First-principles data

We ran HSE06-D3(BJ)//r2SCAN+rVV10 with a ωB97M-V cluster correction on the reaction O-H* + Ta(OMe)5 → O-Ta(OMe)4* + MeOH (first ligand exchange) on α-cristobalite SiO2(101) with a single-silanol surface concentration of 4.9 × 10¹⁴ cm⁻² (1.63 nm² cell) (remark: r2SCAN+rVV10 missed its lab check on barriers) and found that its activation barrier (from the adsorbed state) is 0.08 eV, its transition-state energy (relative to the separated reactants) is -1.40 eV, its reverse barrier (from the adsorbed products) is 0.66 eV and its overall barrier (largest rise from any state to a later one, desorption included) is 1.04 eV.

We ran rev-vdW-DF2//r2SCAN+rVV10 on the etch step (*Ge)SiH(OH)2 + HCl(g) → *GeH + SiHCl(OH)2(g) (HCl breaking the last Si-Ge back bond) on hydrogen-terminated germanium (111) with one Ge-H bond per top-layer atom (1.25 nm² cell) (remark: r2SCAN+rVV10 missed its lab check on barriers) and found that its activation barrier (from the adsorbed state) is 1.10 eV, its transition-state energy (relative to the separated reactants) is 0.77 eV and its reverse barrier (from the adsorbed products) is 1.61 eV.

When the reaction O-H* + Sn(NMe2)4 → O-Sn(NMe2)3* + HNMe2 (first ligand exchange) on Si(100)-(2×1) with 0.5 ML OH and 0.5 ML H, one of each per dimer, every OH on the same side of the dimer row (1.18 nm² cell) is calculated with RPBE//r2SCAN+rVV10 (remark: r2SCAN+rVV10 missed its lab check on barriers; a lower path may exist), the activation barrier (from the adsorbed state) is 0.23 eV, the transition-state energy (relative to the separated reactants) is 0.47 eV, the reverse barrier (from the adsorbed products) is 0.38 eV and the overall barrier (largest rise from any state to a later one, desorption included) is 0.47 eV.

We ran HSE06-D3(BJ)//r2SCAN+rVV10 on the reaction Ge (second layer) + Si (top layer) → Ge (top layer) + Si (second layer) (direct exchange between the top two layers; the two bonded atoms swap places directly, with no adatom or vacancy to help) on Cl-covered Si(001)-2×1, strained by −3.0% in its plane (2.22 nm² cell) (remark: not checked against measurements; a structure isn't fully relaxed) and found that its activation barrier (largest rise from a minimum to a saddle) is 3.46 eV and its reverse barrier (largest rise from a minimum to a saddle) is 3.13 eV.

When the reaction Si-O + CH3OH → Si-OCH3 + H-O of one molecule with one Si-O bond in a-HfSiO4 (at one 1.62 Å bond picked for a low transition state, with the attacked Si bonded to 4 O, and the leaving O to 1 Si and 2 Hf at angles of 93° and 171° to the bond) is calculated with r2SCAN+rVV10 (remark: barely checked against measurements; a learned potential made the glass; other bonds change too; probably about 0.2 eV too low, to judge by coupled cluster on molecules; the search is unsure in glasses with a metal; the highest of 2 saddles; includes the molecule's move from another atom, where it may react more easily; the attacked bond doesn't fully break; a higher saddle may lie on the way), the activation barrier (from the molecule's lowest state beside the bond) is 1.33 eV.

We ran r2SCAN+rVV10 on the etch step *Mo + *NH2 + HF(g) → *Mo-F + NH3(g) (HF turning NH2 into NH3; once the site has reacted with 2 HF) on clean (001) facet of β-Mo2N (1.44 nm² cell) (remark: not checked against measurements; a barrierless path may exist; a higher saddle may lie on the way; r2SCAN+rVV10's magnetism here may be an artefact; the surface is metastable, as it has a lower form) and found that its activation barrier (from the adsorbed state) is 0.46 eV, its transition-state energy (relative to the separated reactants) is -0.50 eV and its reverse barrier (from the adsorbed products) is 1.09 eV.

When the ligand transfer F* + CCl4 → Cl* + CFCl3, which hands Cl to a top Sc atom (originally bonded to 5 F) on ScF3(100) at its fivefold site (1.62 nm² cell) is calculated with rev-vdW-DF2//r2SCAN+rVV10 (remark: r2SCAN+rVV10 missed its lab check on barriers; the saddle may be that of another motion), the activation barrier (from the adsorbed state) is 0.76 eV, the transition-state energy (relative to the separated reactants) is 0.22 eV, the reverse barrier (from the adsorbed products) is 0.36 eV and the overall barrier (largest rise from any state to a later one, desorption included) is 0.76 eV.

When the reaction O-H* + Cu(dmap)2 → O-Cu(dmap)* + Hdmap (first ligand exchange; dmap = 1-dimethylamino-2-propoxo) on hydroxylated monoclinic-phase HfO2 (-111), OH site density 2.3 per nm² terminal plus 2.3 per nm² bridging (1.31 nm² cell) is calculated with r2SCAN+rVV10 (remark: this method missed its lab check on barriers), the activation barrier (from the adsorbed state) is 0.22 eV, the transition-state energy (relative to the separated reactants) is -1.98 eV and the reverse barrier (from the adsorbed products) is 0.60 eV.